Within r2SCAN, trigonal Ga<sub>5</sub>InP<sub>6</sub> (P31m) is found to have an effective mass of electrons of 0.18 mₑ.

Bi3SbSe4Te2 (Cm) was studied in optB86b-vdW, where its effective mass of electrons equals 0.18 mₑ.

Within PBEsol, In2Ga2AlP5 (I-4m2) is found to have an effective mass of electrons of 0.14 mₑ.

Within MS1, tetragonal Cd<sub>3</sub>PbSe<sub>4</sub> (I-42m) is found to have an effective mass of electrons of 0.55 mₑ.

Within rVV10, YMgNS (R-3m) is found to have an effective mass of electrons of 0.57 mₑ.

Within WC, CaTa2O6 (P4/mmm) (remark: doubtful) is found to have an effective mass of electrons of 0.41 mₑ.

Within optB86b-vdW, tetragonal AuSr<sub>2</sub>LiO<sub>4</sub> (P4/mmm) is found to have an effective mass of electrons of 1.07 mₑ.

Within PBEsol, Zn5Se2Te3 (R3m) is found to have an effective mass of electrons of 0.08 mₑ.

tetragonal Mg<sub>2</sub>NaRbAs<sub>2</sub> (P4mm) was studied in OFR2, where its effective mass of electrons equals 0.15 mₑ.

tetragonal Zr<sub>2</sub>N<sub>2</sub>O (I4/mmm) was studied in v2-sregTM (remark: doubtful), where its effective mass of electrons equals 0.36 mₑ.

monoclinic GaIn<sub>2</sub>Ag<sub>3</sub>O<sub>6</sub> (C2/m) was studied in PBEsol, where its effective mass of electrons equals 0.30 mₑ.

tetragonal AlNaS<sub>2</sub> (I-4m2) was studied in r2SCAN (remark: doubtful), where its effective mass of electrons equals 0.29 mₑ.

Within LDA, orthorhombic Cu<sub>2</sub>SiSeTe<sub>2</sub> (Cmc2<sub>1</sub>) (remark: doubtful: the gap is so narrow that the bands may be inverted) is found to have an effective mass of electrons of 0.41 mₑ.

Within PBEsol, tetragonal CuYOS (P4/nmm) is found to have an effective mass of electrons of 0.31 mₑ.

tetragonal AlGa<sub>2</sub>In<sub>2</sub>As<sub>5</sub> (I-4m2) was studied in r2SCAN, where its effective mass of electrons equals 0.05 mₑ.

Within HSE06, monoclinic Hf<sub>2</sub>GePtS<sub>8</sub> (C2/m) (remark: doubtful) is found to have an effective mass of electrons of 0.41 mₑ.

AuInSe2 (C2) was studied in PBEsol (remark: doubtful), where its effective mass of electrons equals 0.25 mₑ.

rhombohedral Pb<sub>3</sub>SnSe<sub>3</sub>Te (R3m) was studied in mBEEF, where its effective mass of electrons equals 0.39 mₑ.

monoclinic Al<sub>3</sub>GaPSb<sub>3</sub> (Pm) was studied in r2SCAN, where its effective mass of electrons equals 0.20 mₑ.

CaMgS2O8 (P-3m1) was studied in MS-B86bl, where its effective mass of electrons equals 0.61 mₑ.

Zn4SSe2Te (I-4) was studied in r2SCAN, where its effective mass of electrons equals 0.14 mₑ.

Within r²SCAN-L, monoclinic Ge<sub>2</sub>PtSe<sub>3</sub>S<sub>3</sub> (Cm) is found to have an effective mass of electrons of 0.47 mₑ.

Zn3Al2S5Se (R3) was studied in r2SCAN, where its effective mass of electrons equals 0.23 mₑ.

MgY2SnN4 (I-42m) was studied in r2SCAN, where its effective mass of electrons equals 0.28 mₑ.

Within PBEsol, InB4PAs4 (I-4) is found to have an effective mass of electrons of 0.34 mₑ.

Ba5PbSr2Ta4O18 (P-6) was studied in PBEsol, where its effective mass of electrons equals 2.18 mₑ.

Within r2SCAN, Zn6S3Se2Te (P3m1) is found to have an effective mass of electrons of 0.16 mₑ.

Within LDA, monoclinic IrLiRb<sub>2</sub>I<sub>2</sub>Br<sub>4</sub> (C2/m) (remark: doubtful) is found to have an effective mass of electrons of 1.15 mₑ.

Within r²SCAN+D3(BJ)-ATM, Ac2Lu2TeS5 (Amm2) is found to have an effective mass of electrons of 0.45 mₑ.

Within HSE06, monoclinic LiAuRb<sub>2</sub>Se<sub>2</sub> (C2/m) is found to have an effective mass of electrons of 0.40 mₑ.

Within WC, monoclinic BiScKCsS<sub>4</sub> (P2/m) (remark: doubtful) is found to have an effective mass of electrons of 0.80 mₑ.

Within TASK, Cs2MoOI5 (I4mm) (remark: not the ground state; doubtful) is found to have an effective mass of electrons of 1.79 mₑ.